Computed values

## alpha-aluminum(III) oxide (R-3c), Co substitutional on Al, charge -1, spin 3/2, about C3 symmetry, nucleus: Al with 6 O at 1.86 to 1.98 Å, 3.44 Å from the atom with the most spin, mean of 3 alike
PBEsol on HSE06 geometries results
remark: the isotropic part lacks core polarization
a_iso(²⁷Al): 1.10 MHz
b(²⁷Al) = (A_∥ − A_iso)/2: 0.55 MHz

## wurtzite AlN (P63mc), O on N's site next to Ti on Al's site, charge 0, spin 1, about Cs symmetry, nucleus: Al with 4 N at 1.84 to 1.90 Å, 3.16 Å from the atom with the most spin, mean of 2 alike
DD-PBE0 on HSE06 geometries results
remark: the isotropic part lacks core polarization
a_iso(²⁷Al): 12.2 MHz
b(²⁷Al) = (A_∥ − A_iso)/2: 0.91 MHz